Computed values

We ran PBEsol on a L10 PdNi(110) slab (5.6 Å thick film) and found that its average nearest-neighbor distance ⟨dNN⟩ is 2.535 angstrom, its slab thickness between the outermost nuclei is 3.822 angstrom and its shortest interatomic distance d_min is 2.486 angstrom.
We ran PBEsol on the (010) surface of MgCdZn2Te4 in Cm (4.4 Å film) and found that its average nearest-neighbor distance ⟨dNN⟩ is 2.609 angstrom, its slab thickness between the outermost nuclei is 2.896 angstrom and its shortest interatomic distance d_min is 2.553 angstrom.
When the (010) surface of Ru2PAs in Pmc21 (19.4 Å film) is calculated with PBE, the average nearest-neighbor distance ⟨dNN⟩ is 2.308 angstrom, the slab thickness between the outermost nuclei is 18.16 angstrom and the shortest interatomic distance d_min is 2.199 angstrom.
We ran PBEsol on a rhombohedral InCu3O2(0001) slab in #166 (6.5 Å thick film) and found that its average nearest-neighbor distance ⟨dNN⟩ is 1.915 angstrom, its slab thickness between the outermost nuclei is 4.061 angstrom and its shortest interatomic distance d_min is 1.824 angstrom.
When the (100) surface of BiCuSeO in P4/nmm (7.7 Å film) is calculated with LDA, the average nearest-neighbor distance ⟨dNN⟩ is 2.248 angstrom, the slab thickness between the outermost nuclei is 5.902 angstrom and the shortest interatomic distance d_min is 2.094 angstrom.
When the (110) face of tetragonal copper aluminum ditelluride (CuAlTe2) in #122 (4.3 Å thick film) is calculated with PBE, the average nearest-neighbor distance ⟨dNN⟩ is 2.559 angstrom, the slab thickness between the outermost nuclei is 3.163 angstrom and the shortest interatomic distance d_min is 2.516 angstrom.
We ran rev-vdW-DF2 on a 2D sheet of molybdenum trioxide-II in #11 (number of layers: 2) and found that its average nearest-neighbor distance ⟨dNN⟩ is 1.769 angstrom, its thickness between the outermost atoms is 13.49 angstrom and its average interlayer spacing is 7.184 angstrom.
We ran PBEsol on a rhombohedral GaSbP6(11-20) slab in #160 (18.2 Å thick film) and found that its average nearest-neighbor distance ⟨dNN⟩ is 2.302 angstrom, its slab thickness between the outermost nuclei is 17.71 angstrom and its shortest interatomic distance d_min is 2.187 angstrom.